Calculated properties

formula; case; functional; remark; shortest interatomic distance from the C atom to a bonded neighbor, Ti [angstrom]; Bader charge of the C atom [e]
C on N's site in a stack of amorphous HfO2 between TiN(001) electrodes; in the electrode's outer plane at interface 1, at a site bonded to 5 Ti, 8.6×10¹³ per cm²; r2SCAN; one site in one model; 2.090; -1.80